r2SCAN+rVV10 gives a shorted capacitor of polar (Pca21) Hf0.5Zr0.5O2 (001) between Ti-ended TiN(111) electrodes (8 cation planes thick, ordered alloy, rock-salt TiN strained to fit the film, abrupt single-domain model, polarization counted from cubic fluorite, at the interface that the polarization points away from) (remark: not checked against measurements; the film became distorted at an interface) a number of contacts from film Hf to electrode Ti, normalized by interface area of 12.6 per nm², a shortest Hf(film)–Ti(electrode) distance of 2.91 Å and an average Hf(film)–Ti(electrode) bond length of 3.39 Å.